Q: What does SCAN give for tetragonal Mg4LaCd (space group P4/mmm)?
A: The theoretical bandgap energy is 0.00 eV.

Task: estimate the PET-OMat-S (machine-learned potential) result for rhombohedral BaSrBiI (space group R3m).
Answer: volume per atom 45.3 Å^3/atom

Task: estimate the GGA-PBEsol result for orthorhombic LiFeSeS (space group I212121) (remark: not the ground state; doubtful).
Answer: volume per atom 18.9 Å^3/atom

Q: What does r²SCAN give for tetragonal Mg2KInS4 (space group I-42m)?
A: The E_form is -1.33 eV atom⁻¹.